First-principles data

[PBEsol on HSE06 geometries] B1 MgO, C incorporated on the O sublattice (C_O), charge +3, spin 1/2, about Cs symmetry, nucleus: Mg with 6 O at 1.99 to 2.15 Å and 1 C at 2.40 Å, 2.4 Å from the atom with the most spin (remark: this charge is never the stable one; the isotropic part lacks core polarization): ²⁵Mg isotropic hyperfine coupling constant = -1.93 MHz, axial component b of the ²⁵Mg hyperfine tensor (A∥ = A_iso + 2b) = -0.26 MHz